CuCdCl4·4H2O (P-1) by r2SCAN+rVV10 and HSE06 → ion-clamped dielectric constant 2.93, ε<sub>0</sub> − ε<sub>∞</sub> 3.29, refr. index 1.71, birefringence δ 0.149, reflectance in the transparent region below the gap 0.069, electronic polarisability 20.6 Å³ per formula unit
ZnCrTi(PO4)3 (R3c) by r2SCAN+U and HSE06 → ion-clamped dielectric constant 3.24, ε<sub>0</sub> − ε<sub>∞</sub> 7.39, refr. index 1.80, birefringence δ 0.019, reflectance in the transparent region below the gap 0.082, electronic polarisability 21.9 Å³ per formula unit
vaterite-type YBO<sub>3</sub> (C2/c) by HSE06 → ion-clamped dielectric constant 3.22, refr. index 1.79, birefringence δ 0.018, reflectance in the transparent region below the gap 0.081, electronic polarisability 5.52 Å³ per formula unit
triclinic ZnNi<sub>9</sub>O<sub>10</sub> (P-1) by HSE06 → ion-clamped dielectric constant 5.02, refr. index 2.24, birefringence δ 0.005, reflectance in the transparent region below the gap 0.147, electronic polarisability 25.2 Å³ per formula unit
trigonal LiMnTiF<sub>6</sub> (P321) by HSE06 → ion-clamped dielectric constant 2.31, refr. index 1.52, birefringence δ 0.002, reflectance in the transparent region below the gap 0.043, electronic polarisability 7.55 Å³ per formula unit
orthorhombic Cu<sub>2</sub>CoO<sub>3</sub> (Pmmn) by HSE06 → ion-clamped dielectric constant 5.38, refr. index 2.32, birefringence δ 0.403, reflectance in the transparent region below the gap 0.158, electronic polarisability 8.62 Å³ per formula unit
CaV4O9 (P4/n) by PBEsol+U → ion-clamped dielectric constant 4.24, ε<sub>0</sub> − ε<sub>∞</sub> 4.02, refr. index 2.06, birefringence δ 0.031, reflectance in the transparent region below the gap 0.120, electronic polarisability 21.3 Å³ per formula unit
rhombohedral AgBi(SO<sub>4</sub>)<sub>2</sub> (R-3) by r2SCAN (remark: has imaginary modes) → ion-clamped dielectric constant 3.47, refr. index 1.86, birefringence δ 0.020, reflectance in the transparent region below the gap 0.091, electronic polarisability 16.8 Å³ per formula unit, highest LO frequency of the IR-active modes 1279 cm-1
tetragonal PtSe (P4<sub>2</sub>/mmc) by r2SCAN → ion-clamped dielectric constant 14.2, ε<sub>0</sub> − ε<sub>∞</sub> 1.85, refr. index 3.77, birefringence δ 0.915, reflectance in the transparent region below the gap 0.337, electronic polarisability 8.43 Å³ per formula unit
tetragonal Sr<sub>3</sub>Cu<sub>2</sub>Sc<sub>2</sub>O<sub>5</sub>Se<sub>2</sub> (I4/mmm) by HSE06 → ion-clamped dielectric constant 5.02, refr. index 2.24, birefringence δ 0.102, reflectance in the transparent region below the gap 0.146, electronic polarisability 30.7 Å³ per formula unit
melilite-type Na<sub>2</sub>ZnV<sub>2</sub>O<sub>7</sub> by HSE06 → ion-clamped dielectric constant 2.92, refr. index 1.71, birefringence δ 0.127, reflectance in the transparent region below the gap 0.068, electronic polarisability 16.0 Å³ per formula unit
CsErCdTe3 (Cmcm) by r2SCAN and r2SCAN+rVV10 → ion-clamped dielectric constant 6.07, ε<sub>0</sub> − ε<sub>∞</sub> 5.64, refr. index 2.46, birefringence δ 0.415, reflectance in the transparent region below the gap 0.179, electronic polarisability 32.8 Å³ per formula unit
rhombohedral La<sub>3</sub>RhO<sub>6</sub> (R-3) by r2SCAN → ion-clamped dielectric constant 5.10, ε<sub>0</sub> − ε<sub>∞</sub> 11.9, refr. index 2.26, birefringence δ 0.130, reflectance in the transparent region below the gap 0.149, electronic polarisability 21.4 Å³ per formula unit
4H-ZnS (P6<sub>3</sub>mc) by HSE06 → ion-clamped dielectric constant 5.12, refr. index 2.26, birefringence δ 0.010, reflectance in the transparent region below the gap 0.150, electronic polarisability 5.41 Å³ per formula unit; vs measured: ZnS (cubic): refractive index 2.368 (wavelength not clearly stated); ZnS (phase not stated): electronic permittivity 5.2; ZnS (wurtzite, P63mc): size of the birefringence 0.02
monoclinic K<sub>2</sub>TeI<sub>6</sub> (P2<sub>1</sub>/c) by HSE06 → ion-clamped dielectric constant 5.07, refr. index 2.25, birefringence δ 0.022, reflectance in the transparent region below the gap 0.148, electronic polarisability 50.9 Å³ per formula unit
triclinic YbMoO<sub>4</sub>Cl (P-1) by HSE06 → ion-clamped dielectric constant 3.44, refr. index 1.85, birefringence δ 0.071, reflectance in the transparent region below the gap 0.089, electronic polarisability 12.7 Å³ per formula unit
In2SiSeS2 (P-1) by r2SCAN and r2SCAN+rVV10 → ion-clamped dielectric constant 8.67, ε<sub>0</sub> − ε<sub>∞</sub> 36.3, refr. index 2.95, birefringence δ 0.392, reflectance in the transparent region below the gap 0.243, electronic polarisability 26.6 Å³ per formula unit
tetragonal GdCuOSe (P4/nmm) by r2SCAN and HSE06 → ion-clamped dielectric constant 6.59, ε<sub>0</sub> − ε<sub>∞</sub> 12.0, refr. index 2.57, birefringence δ 0.172, reflectance in the transparent region below the gap 0.193, electronic polarisability 10.4 Å³ per formula unit
rhombohedral Ba<sub>6</sub>Sc<sub>2</sub>W<sub>3</sub>O<sub>18</sub> (R-3m) by r2SCAN → ion-clamped dielectric constant 4.53, ε<sub>0</sub> − ε<sub>∞</sub> 28.1, refr. index 2.13, birefringence δ 0.064, reflectance in the transparent region below the gap 0.130, electronic polarisability 52.6 Å³ per formula unit
HgCdSeS (R3m) by HSE06 → ion-clamped dielectric constant 7.38, refr. index 2.72, birefringence δ 0.115, reflectance in the transparent region below the gap 0.213, electronic polarisability 17.5 Å³ per formula unit
infinite-layer CaCuO<sub>2</sub> by PBEsol+U → ion-clamped dielectric constant 8.63, ε<sub>0</sub> − ε<sub>∞</sub> 9.44, refr. index 2.94, birefringence δ 1.253, reflectance in the transparent region below the gap 0.242, electronic polarisability 7.94 Å³ per formula unit
huntite-type CeSc<sub>3</sub>(BO<sub>3</sub>)<sub>4</sub> by r2SCAN+U and HSE06 → ion-clamped dielectric constant 3.31, ε<sub>0</sub> − ε<sub>∞</sub> 12.0, refr. index 1.82, birefringence δ 0.081, reflectance in the transparent region below the gap 0.084, electronic polarisability 23.0 Å³ per formula unit
CaV2O4 (C2221) by r2SCAN+U and HSE06 → ion-clamped dielectric constant 4.93, ε<sub>0</sub> − ε<sub>∞</sub> 10.1, refr. index 2.22, birefringence δ 0.161, reflectance in the transparent region below the gap 0.144, electronic polarisability 10.0 Å³ per formula unit
orthorhombic BaYAgSe<sub>3</sub> (Cmcm) by r2SCAN and r2SCAN+rVV10 → ion-clamped dielectric constant 6.58, ε<sub>0</sub> − ε<sub>∞</sub> 8.55, refr. index 2.57, birefringence δ 0.137, reflectance in the transparent region below the gap 0.193, electronic polarisability 24.9 Å³ per formula unit
orthorhombic BaY<sub>2</sub>NiO<sub>5</sub> (Immm) by r2SCAN+U and HSE06 → ion-clamped dielectric constant 4.10, ε<sub>0</sub> − ε<sub>∞</sub> 17.8, refr. index 2.03, birefringence δ 0.036, reflectance in the transparent region below the gap 0.115, electronic polarisability 15.0 Å³ per formula unit
strontium niobium tungsten nitride Sr2NbWN5 (Cmc2_1) by r2SCAN → ion-clamped dielectric constant 6.23, ε<sub>0</sub> − ε<sub>∞</sub> 16.9, refr. index 2.50, birefringence δ 0.564, reflectance in the transparent region below the gap 0.183, electronic polarisability 20.6 Å³ per formula unit
cubic perovskite CsHgF<sub>3</sub> by r2SCAN → ion-clamped dielectric constant 2.95, ε<sub>0</sub> − ε<sub>∞</sub> 8.83, refr. index 1.72, birefringence δ 0.000, reflectance in the transparent region below the gap 0.070, electronic polarisability 9.08 Å³ per formula unit
monoclinic K<sub>2</sub>ZnBr<sub>4</sub> (P2<sub>1</sub>) by r2SCAN and r2SCAN+rVV10 → ion-clamped dielectric constant 2.80, ε<sub>0</sub> − ε<sub>∞</sub> 3.38, refr. index 1.67, birefringence δ 0.008, reflectance in the transparent region below the gap 0.064, electronic polarisability 20.1 Å³ per formula unit
orthorhombic CsSeCN (Pnma) by HSE06 → ion-clamped dielectric constant 2.90, refr. index 1.70, birefringence δ 0.161, reflectance in the transparent region below the gap 0.068, electronic polarisability 10.0 Å³ per formula unit
rhombohedral Pb<sub>8</sub>Cd(BO<sub>3</sub>)<sub>6</sub> (R-3) by HSE06 → ion-clamped dielectric constant 3.80, refr. index 1.95, birefringence δ 0.135, reflectance in the transparent region below the gap 0.104, electronic polarisability 58.6 Å³ per formula unit
tetragonal AlZrSbO<sub>6</sub> (P4<sub>2</sub>nm) by r2SCAN → ion-clamped dielectric constant 4.04, ε<sub>0</sub> − ε<sub>∞</sub> 12.3, refr. index 2.01, birefringence δ 0.115, reflectance in the transparent region below the gap 0.112, electronic polarisability 12.0 Å³ per formula unit
tetragonal EuCuSeF (P4/nmm) by r2SCAN and HSE06 → ion-clamped dielectric constant 5.59, ε<sub>0</sub> − ε<sub>∞</sub> 7.37, refr. index 2.36, birefringence δ 0.318, reflectance in the transparent region below the gap 0.164, electronic polarisability 10.2 Å³ per formula unit